Relaxed structures from a DFT study of Pt on Ge's site at the 90° Shockley partial in Ge (Fd-3m)

They can include metastable forms and reference structures, such as a clean host or a free molecule. Learned potentials proposed many of the starting structures, and made any amorphous part.

The host after the guest has left (Ge576), relaxed in r2SCAN:
576
Lattice="19.6666 -19.7399 -0.006 21.9507 19.7399 -0.0039 0 0 16.0607" pbc="T T T"
Ge 24.109 -13.564 0.036
Ge 17.206 -13.549 0.029
Ge 19.514 -12.732 0.026
Ge 26.375 -12.693 0.029
Ge 12.463 -10.271 0.021
Ge 7.796 -6.945 0.044
Ge 10.127 -6.039 0.042
Ge 32.129 3.548 0.028
Ge 32.098 6.066 0.023
Ge 34.429 6.968 0.028
Ge 27.424 9.434 0
Ge 29.756 10.292 0.02
Ge 15.827 12.71 0.013
Ge 22.708 12.738 0.025
Ge 18.102 13.563 0.018
Ge 25.02 13.559 0.036
Ge 21.942 -16.861 0.084
Ge 17.32 -16.009 0.061
Ge 10.113 -3.517 0.066
Ge 33.194 -3.035 0.051
Ge 5.271 -2.874 0.102
Ge 39.685 -0.414 0.123
Ge 37.365 0.435 0.144
Ge 36.973 2.891 0.058
Ge 9.042 3.027 0.113
Ge 4.544 3.723 0.092
Ge 18.003 16.013 0.06
Ge 24.915 16.021 0.076
Ge 20.275 16.857 0.07
Ge 2.582 0.416 0.178
Ge 4.937 -0.414 0.255
Ge 32.815 -0.649 0.418
Ge 9.483 0.649 0.546
Ge 30.504 -0.633 1.421
Ge 11.857 0.668 1.497
Ge 29.889 -2.981 1.842
Ge 16.442 -0.41 1.77
Ge 18.804 0.415 1.843
Ge 29.775 -10.225 1.938
Ge 32.069 -7.056 1.931
Ge 27.526 -6.169 1.932
Ge 20.768 -3.701 1.916
Ge 27.571 -3.724 1.918
Ge 13.724 -3.624 1.899
Ge 16.125 -2.859 1.899
Ge 23.105 -2.872 1.92
Ge 23.535 -0.433 1.938
Ge 19.105 2.867 1.9
Ge 12.308 3.049 1.866
Ge 28.576 3.583 1.934
Ge 21.444 3.702 1.92
Ge 14.619 3.762 1.882
Ge 14.677 6.202 1.92
Ge 16.978 7.005 1.945
Ge 10.123 7.101 1.938
Ge 12.424 10.262 1.942
Ge 13.708 -13.553 2.041
Ge 20.67 -13.565 2.043
Ge 16.025 -12.726 2.031
Ge 22.962 -12.736 2.038
Ge 15.984 -10.256 2.001
Ge 22.919 -10.28 1.997
Ge 11.298 -9.411 2.03
Ge 18.31 -9.447 1.992
Ge 25.21 -9.436 1.986
Ge 18.334 -6.983 1.955
Ge 25.226 -6.99 1.954
Ge 11.304 -6.904 2.036
Ge 20.663 -6.165 1.951
Ge 34.35 -6.228 2.023
Ge 13.662 -6.108 1.955
Ge 25.994 0.346 1.997
Ge 26.166 2.82 1.97
Ge 33.463 2.821 2.044
Ge 28.59 6.087 1.977
Ge 21.549 6.164 1.951
Ge 7.853 6.253 2.048
Ge 30.934 6.938 2.025
Ge 23.883 6.982 1.965
Ge 23.911 9.45 1.995
Ge 30.928 9.442 2.025
Ge 16.995 9.451 1.978
Ge 19.289 10.285 1.99
Ge 26.241 10.268 2.003
Ge 19.247 12.74 2.026
Ge 26.212 12.744 2.038
Ge 21.542 13.566 2.038
Ge 18.49 -16.849 2.085
Ge 20.78 -16.022 2.085
Ge 6.585 -6.149 2.058
Ge 34.281 -3.796 2.078
Ge 6.502 -3.674 2.097
Ge 36.522 -2.892 2.065
Ge 8.821 -2.77 2.113
Ge 5.691 2.891 2.112
Ge 35.76 3.718 2.053
Ge 7.912 3.822 2.109
Ge 21.435 16.024 2.077
Ge 23.726 16.851 2.092
Ge 1.472 -0.424 2.183
Ge 36.316 -0.423 2.16
Ge 34.021 0.392 2.243
Ge 40.742 0.425 2.159
Ge 6.047 0.439 2.288
Ge 8.427 -0.328 2.482
Ge 12.927 -0.31 3.577
Ge 30.59 0.405 3.663
Ge 15.325 0.429 3.754
Ge 28.629 -9.443 3.947
Ge 28.62 -7.024 3.939
Ge 30.923 -6.264 3.926
Ge 24.13 -3.769 3.937
Ge 30.896 -3.845 3.888
Ge 17.275 -3.692 3.913
Ge 19.632 -2.875 3.918
Ge 12.554 -2.76 3.898
Ge 19.919 -0.422 3.851
Ge 22.273 0.416 3.868
Ge 29.925 2.811 3.893
Ge 15.672 2.875 3.88
Ge 22.58 2.87 3.921
Ge 17.992 3.698 3.909
Ge 24.949 3.685 3.931
Ge 11.26 3.933 3.898
Ge 18.093 6.158 3.946
Ge 11.263 6.335 3.934
Ge 13.575 7.046 3.931
Ge 13.572 9.467 3.945
Ge 19.5 -12.747 4.046
Ge 26.375 -12.694 4.044
Ge 19.454 -10.288 4.007
Ge 26.338 -10.26 3.998
Ge 12.484 -10.239 4.037
Ge 21.761 -9.473 4.001
Ge 14.816 -9.423 4.006
Ge 21.772 -7.021 3.966
Ge 14.831 -6.946 3.968
Ge 17.18 -6.156 3.957
Ge 24.075 -6.209 3.963
Ge 26.427 -3.006 3.952
Ge 33.106 -2.912 4.047
Ge 32.246 3.672 4.04
Ge 32.161 6.147 4.035
Ge 25.043 6.155 3.965
Ge 20.406 6.991 3.96
Ge 27.397 6.956 3.963
Ge 34.473 7.016 4.044
Ge 27.422 9.445 4.004
Ge 20.434 9.452 3.993
Ge 15.863 10.276 3.99
Ge 22.747 10.274 4.005
Ge 29.758 10.289 4.035
Ge 15.825 12.713 4.029
Ge 22.709 12.738 4.04
Ge 18.096 13.572 4.037
Ge 21.942 -16.861 4.102
Ge 17.3 -16.021 4.086
Ge 17.191 -13.56 4.05
Ge 24.109 -13.565 4.052
Ge 7.799 -6.947 4.06
Ge 10.129 -6.04 4.058
Ge 10.116 -3.518 4.081
Ge 5.272 -2.875 4.118
Ge 36.945 2.886 4.088
Ge 9.043 3.027 4.129
Ge 4.544 3.722 4.109
Ge 25.022 13.558 4.051
Ge 17.996 16.026 4.077
Ge 24.917 16.021 4.092
Ge 20.269 16.863 4.092
Ge 26.884 -0.628 4.153
Ge 32.847 -0.443 4.2
Ge 39.63 -0.414 4.18
Ge 2.585 0.417 4.198
Ge 37.277 0.424 4.221
Ge 4.939 -0.414 4.272
Ge 9.487 0.649 4.561
Ge 29.159 -0.655 5.294
Ge 11.862 0.668 5.51
Ge 29.729 -3.004 5.834
Ge 16.443 -0.412 5.788
Ge 32.068 -7.067 5.927
Ge 27.495 -3.886 5.944
Ge 20.737 -3.716 5.94
Ge 13.723 -3.627 5.915
Ge 16.124 -2.861 5.915
Ge 23.058 -2.887 5.942
Ge 23.27 -0.428 5.914
Ge 18.804 0.413 5.859
Ge 25.58 0.39 5.929
Ge 26.084 2.822 5.923
Ge 19.103 2.865 5.914
Ge 12.31 3.049 5.88
Ge 28.531 3.573 5.868
Ge 21.44 3.701 5.929
Ge 14.623 3.76 5.896
Ge 28.568 6.08 5.943
Ge 14.679 6.201 5.934
Ge 12.424 10.254 5.948
Ge 15.973 -10.269 6.02
Ge 22.899 -10.305 6.015
Ge 29.773 -10.224 5.953
Ge 18.299 -9.459 6.011
Ge 25.186 -9.476 6.007
Ge 11.293 -9.418 6.048
Ge 18.32 -6.995 5.974
Ge 25.18 -7.046 5.977
Ge 27.48 -6.289 5.966
Ge 20.645 -6.177 5.97
Ge 34.328 -6.196 6.012
Ge 13.66 -6.111 5.972
Ge 34.253 -3.748 6.042
Ge 21.549 6.164 5.963
Ge 30.922 6.92 6.033
Ge 16.98 7.002 5.958
Ge 23.882 6.984 5.974
Ge 10.123 7.101 5.953
Ge 16.995 9.449 5.99
Ge 30.923 9.43 6.044
Ge 23.911 9.451 6.007
Ge 19.289 10.285 6.003
Ge 26.241 10.268 6.015
Ge 19.247 12.741 6.038
Ge 18.484 -16.855 6.103
Ge 20.774 -16.03 6.102
Ge 13.687 -13.571 6.067
Ge 20.661 -13.576 6.06
Ge 22.951 -12.754 6.055
Ge 16.009 -12.74 6.055
Ge 11.301 -6.91 6.054
Ge 6.586 -6.15 6.073
Ge 6.505 -3.675 6.112
Ge 36.498 -2.878 6.08
Ge 8.823 -2.77 6.128
Ge 33.406 2.827 6.1
Ge 5.693 2.891 6.128
Ge 35.727 3.695 6.093
Ge 7.914 3.821 6.125
Ge 7.853 6.253 6.064
Ge 26.213 12.743 6.052
Ge 21.543 13.565 6.052
Ge 21.433 16.022 6.092
Ge 23.725 16.849 6.107
Ge 1.473 -0.426 6.199
Ge 36.087 -0.431 6.218
Ge 40.742 0.423 6.18
Ge 6.051 0.439 6.304
Ge 33.672 0.361 6.341
Ge 8.432 -0.327 6.497
Ge 12.929 -0.31 7.594
Ge 28.973 0.331 7.588
Ge 15.326 0.429 7.773
Ge 30.911 -6.279 7.905
Ge 30.885 -3.86 7.855
Ge 17.26 -3.702 7.935
Ge 19.614 -2.882 7.944
Ge 26.47 -2.902 7.924
Ge 12.554 -2.76 7.915
Ge 19.877 -0.424 7.897
Ge 26.657 -0.434 7.929
Ge 22.21 0.423 7.929
Ge 29.607 2.743 7.912
Ge 15.673 2.876 7.897
Ge 22.565 2.872 7.938
Ge 17.993 3.697 7.925
Ge 24.939 3.689 7.935
Ge 11.264 3.933 7.913
Ge 11.266 6.335 7.949
Ge 13.578 7.046 7.945
Ge 19.456 -10.285 8.024
Ge 26.335 -10.27 8.017
Ge 14.791 -9.452 8.023
Ge 21.764 -9.463 8.017
Ge 28.63 -9.467 7.975
Ge 28.62 -7.055 7.968
Ge 14.815 -6.967 7.986
Ge 21.779 -7.006 7.984
Ge 17.165 -6.17 7.976
Ge 24.084 -6.175 7.978
Ge 24.166 -3.72 7.953
Ge 18.095 6.157 7.96
Ge 25.04 6.156 7.976
Ge 27.4 6.944 7.964
Ge 20.407 6.99 7.974
Ge 27.421 9.436 8.012
Ge 13.572 9.468 7.956
Ge 20.434 9.452 8.006
Ge 15.859 10.288 7.992
Ge 22.747 10.274 8.018
Ge 15.814 12.729 8.021
Ge 18.091 13.572 8.046
Ge 21.941 -16.865 8.117
Ge 17.297 -16.024 8.103
Ge 17.19 -13.563 8.068
Ge 24.107 -13.57 8.069
Ge 19.499 -12.746 8.062
Ge 26.374 -12.701 8.062
Ge 12.452 -10.286 8.055
Ge 7.798 -6.949 8.075
Ge 10.128 -6.041 8.073
Ge 10.116 -3.519 8.097
Ge 33.124 -2.985 8.076
Ge 5.273 -2.875 8.132
Ge 36.941 2.881 8.108
Ge 9.047 3.027 8.144
Ge 32.072 3.513 8.07
Ge 4.543 3.719 8.125
Ge 32.07 6.04 8.059
Ge 34.407 6.948 8.063
Ge 29.755 10.287 8.05
Ge 22.71 12.737 8.054
Ge 25.022 13.557 8.064
Ge 17.985 16.026 8.087
Ge 24.918 16.019 8.106
Ge 20.26 16.86 8.102
Ge 39.594 -0.42 8.172
Ge 2.587 0.414 8.212
Ge 37.223 0.413 8.208
Ge 4.941 -0.415 8.286
Ge 32.634 -0.607 8.447
Ge 9.493 0.649 8.576
Ge 30.255 -0.659 9.403
Ge 11.868 0.669 9.528
Ge 16.429 -0.412 9.817
Ge 32.063 -7.059 9.928
Ge 27.554 -3.76 9.926
Ge 13.719 -3.629 9.934
Ge 29.86 -3.031 9.874
Ge 16.117 -2.863 9.937
Ge 23.313 -0.418 9.937
Ge 18.781 0.416 9.899
Ge 25.64 0.422 9.948
Ge 19.1 2.867 9.934
Ge 12.313 3.051 9.897
Ge 28.464 3.635 9.931
Ge 14.626 3.761 9.914
Ge 14.68 6.202 9.95
Ge 15.968 -10.275 10.035
Ge 22.913 -10.287 10.028
Ge 29.777 -10.237 9.976
Ge 18.295 -9.46 10.026
Ge 25.203 -9.446 10.019
Ge 18.32 -6.995 9.99
Ge 25.214 -7.003 9.984
Ge 20.646 -6.173 9.987
Ge 27.512 -6.198 9.961
Ge 34.34 -6.229 10.035
Ge 13.655 -6.115 9.989
Ge 20.744 -3.712 9.957
Ge 23.07 -2.874 9.957
Ge 26.057 2.862 9.958
Ge 21.438 3.704 9.951
Ge 28.543 6.118 9.985
Ge 21.548 6.166 9.98
Ge 16.982 7.005 9.97
Ge 23.882 6.984 9.99
Ge 10.126 7.092 9.973
Ge 16.995 9.453 9.997
Ge 23.911 9.45 10.022
Ge 12.422 10.259 9.956
Ge 19.291 10.282 10.017
Ge 26.242 10.264 10.026
Ge 19.245 12.739 10.05
Ge 18.487 -16.854 10.114
Ge 20.777 -16.026 10.115
Ge 13.673 -13.587 10.078
Ge 20.667 -13.57 10.074
Ge 15.998 -12.748 10.067
Ge 22.959 -12.741 10.069
Ge 11.286 -9.424 10.063
Ge 11.298 -6.913 10.069
Ge 6.585 -6.151 10.087
Ge 34.268 -3.798 10.071
Ge 6.505 -3.676 10.126
Ge 36.5 -2.884 10.096
Ge 8.823 -2.771 10.143
Ge 33.381 2.782 10.106
Ge 5.695 2.888 10.141
Ge 35.704 3.68 10.1
Ge 7.915 3.819 10.139
Ge 7.855 6.249 10.08
Ge 30.903 6.917 10.056
Ge 30.918 9.427 10.06
Ge 26.214 12.739 10.064
Ge 21.541 13.561 10.065
Ge 21.431 16.02 10.103
Ge 23.724 16.846 10.119
Ge 1.461 -0.429 10.203
Ge 36.127 -0.433 10.25
Ge 40.724 0.419 10.174
Ge 6.057 0.438 10.315
Ge 33.734 0.331 10.395
Ge 8.434 -0.328 10.51
Ge 12.928 -0.31 11.617
Ge 29.255 0.321 11.554
Ge 15.326 0.43 11.803
Ge 30.933 -6.314 11.94
Ge 30.937 -3.912 11.898
Ge 26.52 -2.874 11.934
Ge 12.552 -2.76 11.932
Ge 19.9 -0.421 11.918
Ge 26.863 -0.427 11.855
Ge 29.651 2.764 11.914
Ge 15.675 2.878 11.917
Ge 17.997 3.7 11.948
Ge 11.262 3.931 11.93
Ge 19.463 -10.279 12.037
Ge 26.339 -10.262 12.029
Ge 21.773 -9.453 12.03
Ge 14.793 -9.449 12.038
Ge 28.627 -9.448 11.981
Ge 14.818 -6.964 12.001
Ge 21.797 -6.993 11.995
Ge 28.622 -7.03 11.967
Ge 17.169 -6.166 11.992
Ge 24.106 -6.156 11.988
Ge 17.266 -3.699 11.951
Ge 24.202 -3.698 11.957
Ge 19.623 -2.877 11.96
Ge 22.243 0.425 11.951
Ge 22.563 2.877 11.964
Ge 24.925 3.703 11.973
Ge 18.095 6.161 11.979
Ge 25.032 6.167 12.002
Ge 11.266 6.331 11.968
Ge 20.412 6.986 11.996
Ge 27.385 6.97 11.999
Ge 13.575 7.05 11.959
Ge 20.435 9.448 12.024
Ge 13.57 9.473 11.969
Ge 27.414 9.452 12.037
Ge 15.865 10.271 12.01
Ge 22.75 10.266 12.039
Ge 15.826 12.704 12.041
Ge 21.946 -16.862 12.127
Ge 17.298 -16.021 12.112
Ge 17.192 -13.56 12.078
Ge 24.111 -13.565 12.081
Ge 19.503 -12.74 12.074
Ge 26.376 -12.695 12.075
Ge 12.455 -10.281 12.069
Ge 7.796 -6.948 12.091
Ge 10.127 -6.041 12.088
Ge 10.114 -3.519 12.113
Ge 33.163 -3.018 12.108
Ge 5.272 -2.877 12.145
Ge 36.942 2.878 12.114
Ge 32.093 3.528 12.08
Ge 4.547 3.723 12.137
Ge 32.082 6.05 12.072
Ge 34.414 6.955 12.077
Ge 29.753 10.288 12.066
Ge 22.71 12.731 12.069
Ge 25.023 13.55 12.079
Ge 18.096 13.568 12.061
Ge 17.994 16.021 12.1
Ge 24.918 16.014 12.119
Ge 20.267 16.859 12.115
Ge 39.622 -0.417 12.19
Ge 2.592 0.416 12.21
Ge 37.264 0.415 12.229
Ge 9.044 3.026 12.16
Ge 4.943 -0.416 12.292
Ge 32.717 -0.637 12.497
Ge 9.485 0.648 12.593
Ge 30.352 -0.651 13.485
Ge 11.856 0.668 13.544
Ge 16.452 -0.411 13.839
Ge 27.587 -3.748 13.94
Ge 13.722 -3.626 13.948
Ge 29.898 -3.026 13.887
Ge 23.419 -0.412 13.929
Ge 18.82 0.414 13.928
Ge 25.789 0.415 13.914
Ge 12.31 3.048 13.913
Ge 28.494 3.639 13.939
Ge 14.62 3.767 13.928
Ge 15.976 -10.268 14.048
Ge 22.92 -10.279 14.041
Ge 29.773 -10.224 13.986
Ge 18.304 -9.453 14.039
Ge 25.21 -9.437 14.032
Ge 32.077 -7.076 13.963
Ge 18.332 -6.988 14.002
Ge 25.226 -6.992 13.998
Ge 20.661 -6.164 13.998
Ge 27.526 -6.187 13.973
Ge 13.658 -6.111 14.003
Ge 20.769 -3.701 13.966
Ge 16.123 -2.86 13.951
Ge 23.103 -2.863 13.964
Ge 19.11 2.867 13.958
Ge 26.095 2.864 13.968
Ge 21.451 3.696 13.986
Ge 28.557 6.121 13.996
Ge 14.676 6.209 13.965
Ge 21.553 6.16 14.007
Ge 16.979 7.006 13.989
Ge 23.889 6.973 14.026
Ge 10.122 7.101 13.985
Ge 23.912 9.444 14.049
Ge 16.994 9.452 14.02
Ge 12.426 10.248 13.981
Ge 19.29 10.282 14.033
Ge 18.499 -16.849 14.122
Ge 20.786 -16.019 14.125
Ge 13.684 -13.579 14.09
Ge 20.674 -13.563 14.086
Ge 16.008 -12.74 14.08
Ge 22.964 -12.734 14.082
Ge 11.29 -9.418 14.077
Ge 11.3 -6.909 14.083
Ge 34.357 -6.252 14.052
Ge 6.583 -6.15 14.103
Ge 34.305 -3.827 14.095
Ge 6.501 -3.675 14.142
Ge 36.524 -2.889 14.115
Ge 33.405 2.785 14.114
Ge 35.721 3.687 14.109
Ge 7.853 6.252 14.094
Ge 30.914 6.925 14.069
Ge 30.923 9.433 14.074
Ge 26.241 10.262 14.057
Ge 19.248 12.737 14.065
Ge 26.211 12.739 14.087
Ge 21.544 13.561 14.079
Ge 21.435 16.018 14.116
Ge 23.728 16.846 14.131
Ge 8.819 -2.77 14.158
Ge 1.49 -0.426 14.209
Ge 40.773 0.428 14.175
Ge 5.691 2.89 14.157
Ge 7.913 3.821 14.154
Ge 36.182 -0.432 14.266
Ge 6.045 0.437 14.331
Ge 33.808 0.338 14.413
Ge 8.425 -0.328 14.526
Ge 12.921 -0.31 15.626
Ge 29.336 0.343 15.604
Ge 15.316 0.432 15.805
Ge 30.947 -3.895 15.925
Ge 26.541 -2.869 15.947
Ge 12.551 -2.759 15.945
Ge 19.977 -0.423 15.938
Ge 26.948 -0.429 15.893
Ge 29.693 2.785 15.925
Ge 15.669 2.879 15.928
Ge 11.26 3.933 15.943
Ge 26.34 -10.259 16.043
Ge 21.78 -9.447 16.044
Ge 28.628 -9.44 15.997
Ge 14.824 -6.957 16.013
Ge 21.805 -6.987 16.009
Ge 28.625 -7.02 15.987
Ge 30.936 -6.301 15.962
Ge 17.177 -6.161 16.003
Ge 24.115 -6.15 16.002
Ge 17.277 -3.694 15.961
Ge 24.218 -3.691 15.971
Ge 19.638 -2.873 15.969
Ge 22.367 0.404 15.982
Ge 22.604 2.864 15.99
Ge 17.989 3.703 15.96
Ge 24.981 3.658 16.016
Ge 25.056 6.136 16.032
Ge 18.091 6.162 15.994
Ge 11.264 6.335 15.98
Ge 27.41 6.94 16.031
Ge 20.405 6.993 16.01
Ge 13.575 7.05 15.979
Ge 13.571 9.472 15.996
Ge 20.432 9.454 16.04
Ge 15.865 10.275 16.034
Ge 19.47 -10.271 16.051
Ge 14.801 -9.441 16.05
Ge 22.746 10.275 16.054
